{"compound": "monoclinic Br₇GaRb₄", "space_group": "C2, monoclinic", "method": "r2SCAN+rVV10", "ΔE_hull [meV per atom]": 72, "atomisation energy per atom [eV per atom]": 3.00, "density [g cm⁻³]": 3.66}
{"compound": "orthorhombic AlS₃Y", "space_group": "Ama2, orthorhombic", "method": "r2SCAN+rVV10", "hole effective mass along the b axis [m_e]": 0.90, "a-axis hole effective mass [m_e]": 2.9, "hole mass parallel to the c-axis [m_e]": 6.0}
{"compound": "orthorhombic BaIrZn₃", "space_group": "Imma, orthorhombic", "method": "r2SCAN meta-GGA", "average imaginary part of the interband relative permittivity (800–2500 nm)": 15}
{"compound": "cubic FeGa₁₂Sc₄", "space_group": "Im3̄m, cubic", "method": "r2SCAN meta-GGA", "magnetization [T]": 0.068, "degree of spin polarisation at the Fermi energy [%]": -38}
{"compound": "monoclinic Ba₄Br₃Ge", "space_group": "P2/c, monoclinic", "method": "r2SCAN+rVV10", "average Ba Bader charge [e]": 1.24, "average Ge Bader charge [e]": -2.16, "average Br Bader charge [e]": -0.94}
{"compound": "rhombohedral Co₆Ga₁₂Sr", "space_group": "R3̄m, rhombohedral", "method": "r2SCAN meta-GGA", "⟨V_Bader⟩(Sr) [Å^3]": 19.4, "⟨V_Bader⟩(Co) [Å^3]": 14.1, "⟨V_Bader⟩(Ga) [Å^3]": 15.4}
{"compound": "tetragonal SbZr₃", "space_group": "I4̄, tetragonal", "system": "recoil-free γ-ray resonance absorption by antimony-121", "method": "r2SCAN meta-GGA", "Sb isomer shift δ (vs. InSb) [mm/s]": 2.20, "Mössbauer quadrupole coupling of antimony [mm/s]": -2.43, "zz component of the Sb electric-field-gradient tensor in its principal axis system [×10²¹ V/m²]": 5.54, "electric field gradient asymmetry η at the antimony nucleus": 0.08}
{"compound": "monoclinic AgLa₄Ru", "space_group": "C2/c, monoclinic", "method": "r2SCAN meta-GGA", "ΔHf [eV per atom]": -0.2}